formula, symmetry, functional, result
tetragonal ZnNbSc2, "P4/mmm, no. 123", r²SCAN, interband ε2 (0.5 eV) 72; interband ε2 (0.75 eV) 47; interband ε2 (1 eV) 38; interband ε2 (1.25 eV) 29; interband ε2 (1.5 eV) 23; interband ε2 (2 eV) 18
LaNiPdAl, P63mc, r²SCAN, interband ε2 (0.5 eV) 67; interband ε2 (0.75 eV) 40; interband ε2 (1 eV) 26; interband ε2 (1.25 eV) 14; interband ε2 (1.5 eV) 15; interband ε2 (2 eV) 17
tetragonal Ga6PtY, "P4/mmm, no. 123", r²SCAN, interband ε2 (3 eV) 18; interband ε2 (5 eV) 7.1
HfCoRu2C, P4/mmm, r²SCAN, interband ε2 (3 eV) 27; interband ε2 (5 eV) 13
tetragonal In12GeBi3, "P4/mmm, no. 123", r²SCAN, interband ε2 (3 eV) 9.7; interband ε2 (5 eV) 1.7
orthorhombic Ga3RhHf4, "Pmm2, no. 25", r²SCAN, interband ε2 (0.5 eV) 63; interband ε2 (0.75 eV) 52; interband ε2 (1 eV) 46; interband ε2 (1.25 eV) 33; interband ε2 (1.5 eV) 28; interband ε2 (2 eV) 16
cubic WV2Nb, "Fm-3m, no. 225", r²SCAN, interband ε2 (0.5 eV) 34; interband ε2 (0.75 eV) 13; interband ε2 (1 eV) 11; interband ε2 (1.25 eV) 17; interband ε2 (1.5 eV) 17; interband ε2 (2 eV) 26
monoclinic CoLa2, "C2/m, no. 12", r²SCAN, interband ε2 (3 eV) 15; interband ε2 (5 eV) 5.4